Computed values

Crystal & Symmetry & Case & Method & Remark & E_surf [J/m2] \\
\hline
Ba1 Cl1 N3(010) & P21/m, No. 11 & d_slab = 6.7 Å & DFT (PBEsol) & - & 0.36 \\
Cu2GeSe3 & Cmc21 & (100) surface, 11.7 Å film & HSEsol & doubtful: it includes the strain energy of another functional's geometry & 0.24 \\
Ni5 Pt3(110) & P4/mmm, No. 123 & d_slab = 9.4 Å & MACE-MPA-0 (machine-learned potential) & - & 2.11 \\
Y2ScAu & Imm2 & (100) surface, 3.6 Å film & SCAN+rVV10 & doubtful: it includes the strain energy of another functional's geometry & 1.43 \\
Al2 As1 In1 P2(100) & I-4m2, No. 119 & d_slab = 8.0 Å & DFT (PBEsol) & - & 0.81 \\
V1 W1(111) & Fd-3m, No. 227 & d_slab = 14.1 Å & AM05 & doubtful: it includes the strain energy of another functional's geometry & 3.61 \\
Ni3Sb2As2 & P21/c & (010) surface, 15.9 Å film & HISS & doubtful: it includes the strain energy of another functional's geometry & 0.83 \\
Co7 Rh3(110) & Amm2, No. 38 & d_slab = 3.9 Å & DFT (r2SCAN) & - & 2.35 \\